Computed values

Formula  System  Theory  Remark  Mean atoms-in-molecules (AIM) charge by Bader partitioning for added H with Si coordination number 1 [e]  Mean H-Si bond length for added H bonded to 1 Si [Å]
initially bare Si(111), with adatoms and rest atoms (2×2), after adsorbing 5.9 HCl per nm²  1.53 nm² cell  r2SCAN+rVV10  a rebuilt layer, which a real surface needn't reach  -0.65  1.486